* InZnAgTe3 (Cc, monoclinic), (1 1 0)-oriented surface: r2SCAN+rVV10 surface energy 0.5 J/m²
* W2ZrO8 (C2/c, monoclinic): r2SCAN+rVV10 computed band gap 3.7 eV [experiment: W2ZrO8 (P213): band gap = 4.0 eV (powder)]